TaNbZn6 intermetallic (space group Pmm2, orthorhombic) was studied in r²SCAN+D3(BJ)-ATM+SOC (remark: doubtful: it includes the strain energy of another functional's geometry), where its energy of mixing ΔE_mix (reference states: TaZn3 and NbZn3, both in space group P-6m2) equals 1.652 meV atom⁻¹.
TaNb3Zn12 intermetallic (space group P-6m2, hexagonal) was studied in r²SCAN+D3(BJ)-ATM+SOC (remark: doubtful: it includes the strain energy of another functional's geometry), where its energy of mixing ΔE_mix (reference states: TaZn3 and NbZn3, both in space group P-6m2) equals 1.367 meV atom⁻¹.